Simulation summary

crystal & case & functional & remark & result \\
\hline
α-cristobalite SiO2(101) with 4.9 single silanols per nm² & band of the Si-O stretch of O bonded to Hf and Si (mixed with the Hf-O stretch of O bonded to Hf and Si; one mode per cell) at the reacting site before the step Hf-O-H* + AlMe3 → Hf-O-AlMe2* + CH4 (earlier: HfCl4 binds at O-H and loses Cl as HCl, then H2O replaces the grafted group's Cl with OH, releasing HCl (three times)), 1.6 nm² cell & DFT-PBEsol & not checked against measurements & IR intensity per cell with the field normal to the surface 210 km/mol \\
H-terminated Si(110) (apart from the reaction site) & band of the Si-H stretch of SiH bonded to three Si (mixed with the As-H stretch of AsH2 bonded to Ge; 2 modes per cell) at the reacting site after the step AsH3(g) → AsH2* + H* (at two bonded surface atoms (bare Ge and bare Ge)), 1.3 nm² cell & DFT-PBEsol & not checked against measurements; the product may have lower forms & IR intensity per cell with the field normal to the surface 6.6 km/mol \\
a-InGaZnO₄ with 6.9 surface OH sites per nm² & band of the Al-O stretch of OH bonded to Al and In (mixed with the symmetric Al-C stretch of CH3 bonded to Al; 2 modes per cell) at the reacting site after the step O-H* + AlMe3 → O-AlMe2* + CH4, 1.2 nm² cell & DFT-PBEsol & not checked against measurements; one small patch, and a learned potential made the glass; the product may have lower forms & IR intensity per cell with the field normal to the surface 8.9 km/mol \\
β-Si₃N₄(0001) with 6.0 NH₂/nm² and 6.0 NH/nm² & band of the wag of NH2 bonded to Si (one mode per cell) at the reacting site before the step N-Hf(NH2)(NMe2)2* + NH3 → N-Hf(NH2)2(NMe2)* + HNMe2 (earlier: Hf(NMe2)4 binds at N-H and loses NMe2 as HNMe2, then NH3 replaces the grafted group's NMe2 with NH2, releasing HNMe2), 1.5 nm² cell & DFT-PBEsol & not checked against measurements; less sure, as it couples to atoms that were held; rough, from few k-points & IR intensity per cell summed over both in-plane directions 100 km/mol \\
Ge(100)-(2×1), with one OH and one H on each dimer, and every OH on the same side of the row & band of the C-C stretch of CH3 bonded to C (mixed with the N-C stretch of CH3 bonded to N; N-C stretch of CH2 bonded to C and N; the 2nd highest in wavenumber of 3 such; one mode per cell) at the reacting site after the step O-H* + Hf(NEtMe)4 → O-Hf(NEtMe)3* + HNEtMe, 1.3 nm² cell & DFT-PBEsol & not checked against measurements; the product may have lower forms; rough, from few k-points & IR intensity per cell summed over both in-plane directions 120 km/mol \\
aminated monoclinic-phase HfO₂(001) surface with 3.8 nm⁻² bridging NH₂ plus 3.8 nm⁻² bridging OH & band of the bend of NH bonded to three Hf (mixed with the twist of NH2 bonded to two Hf; bend of OH bonded to three Hf; the lower in wavenumber of 2 such; 2 modes per cell) at the reacting site after the step N-H* + HfCl4 → N-HfCl3* + HCl, 1.1 nm² cell & DFT-PBEsol & not checked against measurements; the product may have lower forms; rough, from few k-points & IR intensity per cell summed over both in-plane directions 490 km/mol \\
hydroxylated α-Al₂O₃(0001) with a bridging OH density of 15.3 nm⁻² & band of the rock of CH3 bonded to Al (mixed with the antisymmetric Al-O stretch of O bonded to three Al; bend of OH bonded to two Al; the highest in wavenumber of 3 such; one mode per cell) at the reacting site after the step O-SiMe3* + Al2Me6 → O-Al2Me5* + SiMe4 (earlier: SiMe3(NMe2) binds at O-H and loses NMe2 as HNMe2), 1.4 nm² cell & DFT-PBEsol & not checked against measurements; the product may have lower forms & IR intensity per cell with the field normal to the surface 89 km/mol \\
O-terminated TiN(111) (a full O layer at the next N sites) with H on 1/3 of the O atoms & band of the O-H stretch of hydrogen-bonded OH bonded to three Ti (the lower in wavenumber of 2 such; one mode per cell) at the reacting site after the step O-H* + MoO2Cl2 → O-MoO2Cl* + HCl, 0.9 nm² cell & rev-vdW-DF2 & not checked against measurements; an idealized termination; the product may have lower forms & IR intensity per cell with the field normal to the surface 8.9 km/mol \\